Simulation summary

According to r2SCAN, Sc6InGa5 (Immm) has a mean Bader charge (Sc) of 1.36 e, a mean Bader charge (In) of -1.18 e and a mean Bader charge (Ga) of -1.39 e.